DFT results

According to MACE-MPA-0 (machine-learned potential), rhombohedral BaLaNO in R3m has a minimum optical phonon frequency ω_min at the Γ point (imaginary modes negative) of 54.15 cm⁻¹.
At the DFT-PBEsol level, tetragonal AlNaNi2Se4 in I-42m shows a minimum optical phonon frequency ω_min at the Γ point (imaginary modes negative) of 62.81 cm⁻¹.
According to DFT-PBEsol, orthorhombic AlFe14Si in Cmmm has a minimum optical phonon frequency ω_min at the Γ point (imaginary modes negative) of 99.44 cm⁻¹.
At the PET-OMAD-S (machine-learned potential) level, ZrSc2Pt3In3 in Amm2 shows a minimum optical phonon frequency ω_min at the Γ point (imaginary modes negative) of 74.71 cm⁻¹.
According to PET-OMAD-S (machine-learned potential), monoclinic Al3As4In3Sb2 in Cm has a minimum optical phonon frequency ω_min at the Γ point (imaginary modes negative) of 34.29 cm⁻¹.
According to DFT-PBEsol, orthorhombic Cd4MgS4Te in Imm2 has a minimum optical phonon frequency ω_min at the Γ point (imaginary modes negative) of 32.31 cm⁻¹.
At the PET-OMat-S (machine-learned potential) level, tetragonal Cr7V in P4/mmm shows a minimum optical phonon frequency ω_min at the Γ point (imaginary modes negative) of 190.5 cm⁻¹.
According to SG4, orthorhombic CdLi2Se2SiTe2 in Fmm2 has a minimum optical phonon frequency ω_min at the Γ point (imaginary modes negative) of 35.59 cm⁻¹.
According to DFT-PBEsol, Ni2PdCuIn2 in P-6m2 has a minimum optical phonon frequency ω_min at the Γ point (imaginary modes negative) of -61.03 cm⁻¹.
At the PBEsol+D3 level, CdZnSe2 in P3m1 (-3.6% biaxial strain in the (0001) plane) shows a minimum optical phonon frequency ω_min at the Γ point (imaginary modes negative) of 27.11 cm⁻¹.
At the MACE-MPA-0 (machine-learned potential) level, tetragonal BaGeLi2O4 in I-42m shows a minimum optical phonon frequency ω_min at the Γ point (imaginary modes negative) of 135.7 cm⁻¹.
At the MACE-MPA-0 (machine-learned potential) level, MnCo3 in R-3m shows a minimum optical phonon frequency ω_min at the Γ point (imaginary modes negative) of 105.5 cm⁻¹.
At the DFT-r2SCAN level, an isolated sheet of tin disulfide (biaxial in-plane strain ε = -2.4%) shows a minimum optical phonon frequency ω_min at the Γ point (imaginary modes negative) of 201.5 cm⁻¹.
At the SevenNet-l3i5 (machine-learned potential) level, tetragonal Al4Fe5Mn in P4/mmm shows a minimum optical phonon frequency ω_min at the Γ point (imaginary modes negative) of 40.13 cm⁻¹.
According to DFT-r2SCAN, trigonal Pb3SSe2 in P-3m1 (+1.5% biaxial strain parallel to (0001), zero out-of-plane strain) has a minimum optical phonon frequency ω_min at the Γ point (imaginary modes negative) of -30.55 cm⁻¹.
At the DFT-PBEsol level, trigonal Au2F6Ti in P-31m shows a minimum optical phonon frequency ω_min at the Γ point (imaginary modes negative) of -31.32 cm⁻¹.
At the PET-OMAD-S (machine-learned potential) level, trigonal BaCd2P2 in P-3m1 (-1.5% biaxial strain parallel to (11-20)) shows a minimum optical phonon frequency ω_min at the Γ point (imaginary modes negative) of 69.37 cm⁻¹.
According to MACE-MPA-0 (machine-learned potential), Ti2Ni5 in R-3m has a minimum optical phonon frequency ω_min at the Γ point (imaginary modes negative) of 52.99 cm⁻¹.
At the PET-OMAD-S (machine-learned potential) level, rhombohedral AlCdPS in R3m shows a minimum optical phonon frequency ω_min at the Γ point (imaginary modes negative) of 67.10 cm⁻¹.
At the vdW-DF3-opt2 level, CS2 in Pnma shows a minimum optical phonon frequency ω_min at the Γ point (imaginary modes negative) of 26.20 cm⁻¹.
At the PET-OMat-S (machine-learned potential) level, monoclinic Co5Fe2Ni5 in C2/m shows a minimum optical phonon frequency ω_min at the Γ point (imaginary modes negative) of 147.0 cm⁻¹.
According to PET-MAD-S 1.6 (machine-learned potential), orthorhombic AlBr5Cd in Immm has a minimum optical phonon frequency ω_min at the Γ point (imaginary modes negative) of -55.96 cm⁻¹.
According to DFT-PBEsol, monoclinic Hg4SeTe4Zn in Cm has a minimum optical phonon frequency ω_min at the Γ point (imaginary modes negative) of 20.53 cm⁻¹.
According to PET-OMat-S (machine-learned potential), orthorhombic InNi2 in Cmcm has a minimum optical phonon frequency ω_min at the Γ point (imaginary modes negative) of 92.98 cm⁻¹.